First-principles data

Compound, Symmetry, System, Theory, WF [eV]
InK2Sb(1 1 1), Cmcm, -, r2SCAN meta-GGA, 1.98
BeY5S4(0 0 1), I4/m, -, r2SCAN meta-GGA, 2.86
Rh6Tb2Si(2 1 1), Fm-3m, -, r2SCAN meta-GGA, 4.09
ZnNiCa(0001), P-62m, non-spin-polarized, r2SCAN meta-GGA, 2.62
Al2Ti3O(1 1 0), P4_132, -, r2SCAN meta-GGA, 4.04
Al6Fe(2 2 1), Cmcm, non-spin-polarized, r2SCAN meta-GGA, 4.41
Sr2Ni3Ge5, Ibam, "(321) surface, no spin", r2SCAN meta-GGA, 3.70
Zr2Hf2N3(3 1 -1), C2/m, -, r2SCAN meta-GGA, 2.85
SrPd2Sb2, P4/nmm, (101) surface, r2SCAN meta-GGA, 3.27
InSc2O(0 0 1), Cmcm, -, r2SCAN meta-GGA, 3.22
Ga3ZnMg3(0 0 1), C2/m, -, r2SCAN meta-GGA, 4.02
Rh12SrB6(13-41), R-3m, -, r2SCAN meta-GGA, 4.71
CuSe2, Pa-3, (100) surface, r2SCAN meta-GGA, 5.17
AlTa4C3 MAX phase(10-10), -, -, r2SCAN meta-GGA, 3.79
AlCo2Fe2(01-18), R-3m, -, r2SCAN meta-GGA, 4.44
Co9Zr2Hf(11-26), R-3m, -, r2SCAN meta-GGA, 4.23
NbSi, Cmcm, (010) surface, r2SCAN meta-GGA, 4.56
Sm2Li2Si3(0 0 1), Cmcm, -, r2SCAN meta-GGA, 3.66
orthorhombic triiron boride(0 2 1), Pnma, -, r2SCAN meta-GGA, 4.43
Pd8Fe3(0 0 1), I4/mmm, -, r2SCAN meta-GGA, 4.63
Hg8In, I4/mmm, (411) surface, r²SCAN+rVV10, 4.31
Ga3CaBa3(11-20), P6_3/mmc, -, r2SCAN meta-GGA, 2.74
Cu2HfGa, P63/mmc, (10-16) surface, r2SCAN meta-GGA, 4.07
TbMn2Ge2, I4/mmm, (112) surface, r2SCAN meta-GGA, 4.20